Formula & Space group & Functional & Average Bader volume of Ti [Å3] & Average Bader volume of V [Å3] & Average Bader volume of Si [Å3] \\
\hline
TiV$_{2}$Si$_{6}$ & C222 & r²SCAN & 9.2 & 9.9 & 14.6 \\